Calculated properties

Formula, Symmetry, Functional, Remark, Result
tetragonal Er4 O7 S3 Si2, "I4_1/amd, no. 141", r2SCAN, 4f levels left out, band-gap shift per unit pressure 0.4 meV/GPa; computed dE_g/d ln V -0.06 eV; computed volume deformation potential of the minimum direct band gap -0.06 eV; bulk modulus under hydrostatic loading 136 GPa
W3B2, P4/mbm, r2SCAN, -, W 5d contribution to N(E_F) in states per eV per W atom 0.57; B 2p contribution to N(E_F) in states per eV per B atom 0.097
WHCl6, P-1, r²SCAN+U+rVV10, -, cell volume per atom 22.8 Å³/atom
Sc3VO6, R-3, r²SCAN+U, -, energy separation between the spin-up and spin-down valence band maxima 2.37 eV; opposite-spin CBM relative to the overall CBM 1.02 eV
tetragonal Al1 Ba2 O6 W1, "I4/mmm, no. 139", r²SCAN+U, -, ΔE_f -2.96 eV per atom
hexagonal Se2 Sn1 V1, "P6_3/mmc, no. 194", r2SCAN, -, Sn 5s contribution to N(E_F) in states per eV per Sn atom 0.080; Sn 5p contribution to N(E_F) in states per eV per Sn atom 0.34; V 3d contribution to N(E_F) in states per eV per V atom 0.96; Se 4p contribution to N(E_F) in states per eV per Se atom 0.11
triclinic Br8 Cs1 H2 Os1, "P-1, no. 2", r²SCAN+rVV10, -, single-crystal elastic constant C44 7.1 GPa; single-crystal elastic constant C55 6.2 GPa; single-crystal elastic constant C66 6.3 GPa; single-crystal elastic constant C14 -0.2 GPa; single-crystal elastic constant C15 -1.8 GPa; single-crystal elastic constant C16 -0.1 GPa
K4BeAs2, R-3m, r²SCAN+rVV10, -, energy separation between the two highest valence bands 0.00 eV